DFT results

Cu<sub>2</sub>Hg<sub>0.75</sub>Fe<sub>0.25</sub>GeS<sub>4</sub> in I-42m, random mixed crystal; r2SCAN; average mercury–sulfur nearest-neighbour (NN) separation 2.56 Å; average iron–sulfur nearest-neighbour (NN) separation 2.34 Å
Cu0.75Ag2.25PSe4 in Pmn21, random alloy; r2SCAN; average copper–selenium nearest-neighbour (NN) separation 2.44 Å; average silver–selenium nearest-neighbour (NN) separation 2.67 Å
Ti<sub>0.262</sub>Pb<sub>0.738</sub>O<sub>2</sub> in P4<sub>2</sub>/mnm, random mixed crystal; r2SCAN; average lead–oxygen nearest-neighbour (NN) separation 2.17 Å; average titanium–oxygen nearest-neighbour (NN) separation 2.00 Å
Sc<sub>0.25</sub>Ti<sub>0.75</sub>Rh<sub>3</sub> in Pm-3m, random mixed crystal; r2SCAN; average titanium–rhodium nearest-neighbour (NN) separation 2.70 Å; average scandium–rhodium nearest-neighbour (NN) separation 2.75 Å
Ni<sub>1.5</sub>Al<sub>2.5</sub>C<sub>3</sub> in R-3m, random mixed crystal; r2SCAN; average aluminum–carbon nearest-neighbour (NN) separation 2.05 Å; average nickel–carbon nearest-neighbour (NN) separation 2.03 Å
CuIn0.633Sc0.367O2 in R-3m, random alloy; r2SCAN; average indium–oxygen nearest-neighbour (NN) separation 2.18 Å; average scandium–oxygen nearest-neighbour (NN) separation 2.13 Å
HfS<sub>0.333</sub>Se<sub>2.667</sub> in P2<sub>1</sub>/m, random mixed crystal; r2SCAN+rVV10; average hafnium–selenium nearest-neighbour (NN) separation 2.78 Å; average hafnium–sulfur nearest-neighbour (NN) separation 2.72 Å; average Se–Se nearest-neighbor distance 2.36 Å; average selenium–sulfur nearest-neighbour (NN) separation 2.23 Å; average S–S nearest-neighbor distance 2.09 Å
Zn<sub>0.25</sub>Cd<sub>0.75</sub>Se in P6<sub>3</sub>mc, random mixed crystal; r2SCAN+rVV10; average cadmium–selenium nearest-neighbour (NN) separation 2.64 Å; average zinc–selenium nearest-neighbour (NN) separation 2.47 Å